Simulation summary

According to GGA-PBEsol, SrLiSn [P63/mmc] (+0.5% biaxial strain in the (0001) plane) has a volume of 27.6 Å³/atom.